Calculated properties

| crystal | symmetry | case | functional | density of states within about 0.4 eV of the Fermi level [states/eV per atom] |
|---|---|---|---|---|
| scandium hafnium nitride (ScHfN) | #156 | neutral hafnium-site vacancy (V_Hf), 27-atom supercell | DFT-HSE06 | 0.474 |